Calculated properties

| Crystal | Space group | Theory | V/N [Å³ per atom] |
|---|---|---|---|
| spinel MnO4Rh2 | - | r2SCAN+U | 11.5 |
| rhombohedral C2NiO6Sr | #148 | r2SCAN+U | 11.4 |